Computed values

With PBEsol on HSE06 geometries, we obtain for a Mg atom occupying an Al lattice site paired with a Mg atom occupying an Al lattice site in corundum (alumina) (charge 0, spin 1, about Ci symmetry, nucleus: O with 3 Al at 1.85 to 1.93 Å and 1 Mg at 2.04 Å, 2.55 Å from the atom with the most spin, mean of 2 alike) a ¹⁷O Fermi contact term of -1.79 MHz, a ¹⁷O anisotropic hfi parameter (A∥ − a)/2 of -4.99 MHz, a ¹⁷O C_Q of 3.25 MHz and a net spin within the atom's Voronoi cell of 0.061 electrons.

With harmonic transition-state theory on r2SCAN+rVV10//rev-vdW-DF2, we obtain for the reaction Mo((CH3)3CN)2(N(CH3)2)2* → Mo(CH3C(CH2)(CH3)N)((CH3)3CN)(N(CH3)2)2* + H* on Mo(321) precovered with 1.8 (CH3)3CN per nm² (surface cell area 1.67 nm²) (remark: the same calculation in rev-vdW-DF2 missed its lab check on clean surfaces' barriers; it may split as it lands; may be too fast, as any rise to the separated fragments isn't counted) a log10 of the rate constant of the forward reaction in s⁻¹ at 200 °C of 10.8, a log10 of the rate constant of the forward reaction in s⁻¹ at 300 °C of 11.0 and a log10 of the rate constant of the forward reaction in s⁻¹ at 400 °C of 11.2.

With r2SCAN+rVV10//rev-vdW-DF2, we obtain for the reaction Rh(EtCp)(chd)* → Rh(cyclo[C(CHCH3)CHCHCHCH])(chd)* + H* on Rh(211) (chd: 1,3-cyclohexadiene) (remark: the same calculation in rev-vdW-DF2 missed its lab check; an adsorbate's ring lies on the surface, and has nearly left its metal; the slab's lower magnetic state isn't used) an E_TS − E_IS, with the adsorbed reactant as initial state of 0.72 eV.

Calculations on the etch step (*N)2(*NH)SiF + HCl(g) + NH3(g) → (*N)2SiClF···*NH2 + NH3(g) (HCl adding across the Si-N back bond (to *NH), with NH3 as the proton's relay) on NH2/NH-terminated β-Si3N4(0001) (6.0 NH2/nm², 6.0 NH/nm²) (1.50 nm² surface cell) with HSE06-D3(BJ)//r2SCAN+rVV10 with a CCSD(T) cluster correction (remark: not checked against measurements; a proton is already shared or passed in the adsorbed state) yield a co-adsorption energy of the two reactant molecules (negative if bound) of -1.52 eV.

With ωB97M-V//ωB97X-D3(BJ), we obtain for the reactant complex of the gas-phase ligand exchange MoO2F2 + Al(N(CH3)2)3 → MoO2(N(CH3)2)F + Al(N(CH3)2)2F (S = 0) (remark: not checked against measurements) a 298 K enthalpy referenced to the isolated reactants of -154.2 kJ mol⁻¹.

With hybrid DFT (HSE06), we obtain for Cl-decorated O vacancy near the interface of amorphous HfO2 on amorphous InGaZnO4 (z = 5.7 Å into amorphous HfO2, with z = 0 at interface 1) (remark: one site in one model; the defect moves or rebonds away from this site; this method missed its lab check) a Fermi-contact term A_iso for O-17, atom of highest spin density, q = +2 of -59.6 MHz.

Calculations on an As vacancy in the interfacial region of pseudomorphic In0.5Al0.5As on In0.5Ga0.5As(001) (z = 8.1 Å into In0.5Al0.5As, with z = 0 at interface 2, site surrounded by 2 Al and 2 In nearest neighbours) with HISS (remark: one site in one model; one charge is only metastable; the defect moves or rebonds away from this site; includes a wider rearrangement of the stack; not converged with the cell's size; the same calculation in HSE06 missed its lab check) yield an ε(-2/-3) − E_VBM, In0.5Ga0.5As of 1.28 eV.

Calculations on gaseous Cu(nacnac)(PH3) (name: (N,N'-dimethyl-2,4-pentanediiminato)(phosphine)copper) with G0W0@ωB97X-D3(BJ)//ωB97X-D3(BJ) (remark: not checked against measurements) yield a binding energy of occupied level 25, counted from the highest, with levels of like energy grouped of 21.5 eV, a binding energy of occupied level 26, counted from the highest, with levels of like energy grouped of 21.6 eV, a binding energy of occupied level 27, counted from the highest, with levels of like energy grouped of 22.1 eV, a binding energy of occupied level 28, counted from the highest, with levels of like energy grouped of 23.1 eV, a binding energy of occupied level 29, counted from the highest, with levels of like energy grouped of 23.7 eV and a binding energy of occupied level 30, counted from the highest, with levels of like energy grouped of 27.3 eV.